{"formula": "film of P2₁/m MoTe₂(001) on R3m GeTe(112̄0)", "xc": "r2SCAN+rVV10 with HSE06 band edges", "remark": "this method failed a lab check: a barrier's change between two metals on one substrate", "p-type SBH [eV]": -0.03}
{"formula": "I41md NbP(001) on P63/mmc BaAgSb(10-10)", "xc": "r2SCAN+rVV10 with HSE06 band edges", "remark": "this method failed a lab check: a barrier's change between two metals on one substrate", "p-type SBH [eV]": -0.29}
{"formula": "GaN covered by Ti₀.₈Ba₀.₂O₁.₈", "xc": "r2SCAN with hybrid band edges", "remark": "a learned potential made the glass; this method missed its lab check", "valence band offset (VBO, barrier for holes) [eV]": 0.964}
{"formula": "4H-SiC covered by Al₀.₇Si₀.₃N₁.₁", "xc": "r2SCAN with hybrid band edges", "remark": "a learned potential made the glass; this method missed its lab check", "valence band offset (VBO, barrier for holes) [eV]": 0.107}